tetragonal PtMo2Nb (P4_2/mmc), neutral Mo_Pt defect, supercell of 32 atoms | r2SCAN | mean outward shift of the defect site's first shell of neighbours -0.008 Å | largest shift of a host atom 0.030 Å
monoclinic Co2Lu2Y2Mg3 (P2/m) | r2SCAN | formation energy -0.09 eV/atom
fergusonite TaLuO4 (C2/c), Te_Lu defect, site fraction 1/4 | r2SCAN | substitution energy 10.58 eV
trigonal YF3 (P-3c1) | r2SCAN+SOC | formation energy -4.47 eV/atom [measured: YF3 (Pnma): formation enthalpy = -1718.8 kJ/mol (298 K)]
trigonal Ag2CaBaAs2 (P-3m1), Pb_Ag defect, site fraction 1/8 | PBEsol | substitution energy 1.41 eV
B1 BaO, Rb_Ba defect, site fraction 1/27 | r2SCAN | lattice constant a 5.541 Å | mean distance from the doped site to its 6 nearest neighbours 2.945 Å | change in volume per atom -0.151 %
trigonal Fe8TaZrHf2 (P3m1) | PBEsol | elastic constant C13 126.0 GPa | elastic constant C33 342.3 GPa | elastic constant C44 80.68 GPa | largest spin moment on one atom 1.567 μB | Poisson's ratio (Hill average) 0.304
(11-20) rhombohedral Sr2AsCl surface (R-3m), slab thickness = 8.9 Å | LDA | ionization potential 3.30 eV
Ca4Pt3Ag (R-3m) | PBEsol | lowest optical phonon at the zone centre (negative if imaginary) 48.88 cm⁻¹
(010) double perovskite La2LiSbO6 surface, slab thickness = 8.6 Å | HSE06 | computed smallest direct gap 4.055 eV
tetragonal CoFe2Si (I4/mmm) | PBEsol | computed band gap 0.00 eV
triclinic Zn2Ca2P3 (P-1) | CAM-B3LYP | computed widest gap near the Fermi level 4.138 eV | computed gap between filled and empty levels 4.138 eV
(110) cubic CdNaAs surface (F-43m), slab thickness = 18.4 Å | SCAN+rVV10 | electron affinity 3.54 eV
Li3Ba2NbN4 (C2/c), (001) surface, 9.6 Å film | HSE06 | electron affinity 1.11 eV
enargite-type Cu3SbS4 | HSE06 | density of states within about 0.4 eV of the Fermi level 0.006 states/eV per atom
WAl5 (P6322), Hf substituting for W, 1 in 6 | AM05 | density of states within about 0.4 eV of the Fermi level 0.255 states/eV per atom